Computed values

## orthorhombic V5AlC2 (Immm)
DFT-r2SCAN results
mean Bader basin volume (V): 10.8 Å³
mean Bader basin volume (Al): 14.8 Å³
mean Bader basin volume (C): 11.3 Å³

## tetragonal La4NiB14 (P4/mnc)
DFT-r2SCAN results
unscreened plasma energy of free electrons: 2.20 eV
least unscreened plasma energy over polarisations: 1.97 eV
lowest plasmon: 15.76 eV
sunlight absorbed by an opaque piece: 52 %
daylight through a 10 nm film: 41 %
width of hyperbolic range: 0.00 eV

## Pd6Al2P (P-62m)
DFT-r2SCAN results
formation energy: -0.73 eV/atom

## Hg3HfO2F6 (R-3m)
r²SCAN+rVV10 results
hole mass (in the ab plane): 1.7 m_e